Simulation summary

r2SCAN+rVV10 with HSE06 band edges run on Mg3P2(100)/Si3Ge(110) [diamond structure (100)] finished: valence-band edge of Mg3P2 above that of Si3Ge = -1.45 eV, conduction-band edge of Mg3P2 above that of Si3Ge = -0.05 eV
r2SCAN with HSE06 band edges run on Mo2B deposited on O-terminated diamond(110) (remark: this method failed its lab check) finished: Schottky barrier to the conduction band = 2.87 eV, Schottky barrier to the valence band = 2.43 eV
r2SCAN with HSE06 band edges run on Mo2B on ZnO(10-10) (remark: this method failed its lab check) finished: Schottky barrier to the conduction band = 0.02 eV, Schottky barrier to the valence band = 2.48 eV
r2SCAN with HSE06 band edges run on V3Si on Si(110), with segregated Zn (remark: this method failed its lab check) finished: Schottky barrier to the conduction band = 0.73 eV, Schottky barrier to the valence band = 0.39 eV
r2SCAN with HSE06 band edges run on a-HfO2–crystalline Hf3W interface, interfacial oxygen 2 nm⁻² (remark: a learned potential made the glass; doubtful) finished: Schottky barrier to the valence band = 4.366 eV
r2SCAN+rVV10 with HSE06 band edges run on HfN(100)/Si(111) stack (remark: this method failed a lab check: a barrier's change between two metals on one substrate) finished: Schottky barrier to the conduction band = 0.89 eV, Schottky barrier to the valence band = 0.23 eV
r2SCAN run on a-Al2O3–crystalline TaWC2 interface, interfacial oxygen 7 nm⁻² (remark: a learned potential made the glass; this method failed its lab check) finished: eWF = 4.583 eV
r2SCAN+rVV10 with HSE06 band edges run on Td-WTe2 contact to monolayer ZrSe2 (remark: this method failed a lab check: a barrier's change between two contacts, against spectra) finished: Schottky barrier to the conduction band = 0.223 eV, Schottky barrier to the valence band = 0.819 eV
r2SCAN+rVV10 run on film of Cr(111) on Bi2O3(10-1) (remark: this method failed a lab check: work of separation) finished: interfacial work of separation = 3.20 J m⁻²
r2SCAN run on a-Al2O3–crystalline NbTiN2 interface (remark: a learned potential made the glass; this method failed its lab check) finished: eWF = 3.266 eV
r2SCAN+rVV10 run on F-43m HoAuSn(110) on R-3c AlF3(10-14) finished: interfacial work of separation = 1.21 J m⁻², shortest distance across the interface = 2.14 angstrom, interface dipole potential = -2.49 eV
r2SCAN run on Gd5Si3 deposited on Si(111) finished: specific interfacial energy = 0.13 J m⁻²
r2SCAN+rVV10 run on film of TiAlN2(001) [rock salt (100)] on CaCd2P2(10-11) finished: shortest distance across the interface = 2.55 angstrom, interface dipole potential = -1.22 eV
r2SCAN run on 4H-SiC channel with an a-Be2Ta2O7 dielectric (remark: a learned potential made the glass) finished: density of the insulating layer = 5.757 g/cc, optical dielectric constant of the insulator = 3.471
r2SCAN+rVV10 run on film of Fe(110) on TaSi2(0001) finished: interfacial work of separation = 5.08 J m⁻², shortest distance across the interface = 2.36 angstrom, work function of Fe minus that of TaSi2 = 0.64 eV
r2SCAN+rVV10 run on film of Ti3B4(001) on PtCoO2(01-12) finished: interfacial work of separation = 3.43 J m⁻², shortest distance across the interface = 1.90 angstrom, work function of Ti3B4 minus that of PtCoO2 = -1.28 eV
r2SCAN+rVV10 run on film of YPd3(110) on CaIn2P2(10-10) finished: shortest distance across the interface = 2.28 angstrom, interface dipole potential = 1.04 eV
HSE06 with spin–orbit coupling run on interface of Al0.25Ga0.75As0.75P0.25 with GaAs, strained to GaAs (001) finished: conduction-band edge of GaAs above that of Al0.25Ga0.75As0.75P0.25 = -0.290 eV, valence-band edge of Al0.25Ga0.75As0.75P0.25 above that of GaAs = -0.213 eV, computed band gap Eg of Al0.25Ga0.75As0.75P0.25 = 1.807 eV, computed band gap Eg of GaAs = 1.304 eV
HSE06 with spin–orbit coupling run on GaAs0.875Sb0.125/Ge on GaAs(110) finished: valence-band edge of GaAs0.875Sb0.125 above that of Ge = -0.366 eV, computed band gap Eg of GaAs0.875Sb0.125 = 1.073 eV, computed band gap Eg of Ge = 0.711 eV
r2SCAN+rVV10 with HSE06 band edges run on Pnma MoO3(100) on F-43m BeSe(110) finished: valence-band edge of MoO3 above that of BeSe = -2.60 eV, conduction-band edge of MoO3 above that of BeSe = -2.74 eV
r2SCAN+rVV10 with HSE06 band edges run on F-43m InAs(110) on Pm-3m BaZrO3(110) finished: valence-band edge of InAs above that of BaZrO3 = 3.17 eV, conduction-band edge of InAs above that of BaZrO3 = -1.21 eV
r2SCAN+rVV10 with HSE06 band edges run on YTaO4(11-1)/Ba2TiO4(001) finished: valence-band edge of YTaO4 above that of Ba2TiO4 = -1.36 eV, conduction-band edge of YTaO4 above that of Ba2TiO4 = -1.49 eV
r2SCAN+rVV10 run on film of NiSi2(110) on Ca3AsN(100) finished: shortest distance across the interface = 2.70 angstrom, interface dipole potential = 2.55 eV
r2SCAN+rVV10 run on film of cubic La(111) on ZnO(0001)A (remark: this method failed a lab check: work of separation) finished: interfacial work of separation = 3.09 J m⁻²